Calculated properties

Q: What does PET-OMat-S (machine-learned potential) give for ZrTiSiGe (Pmm2, No. 25)?
A: The lowest Γ-point phonon frequency excluding acoustic modes (imaginary reported as negative) is -58.07 1/cm.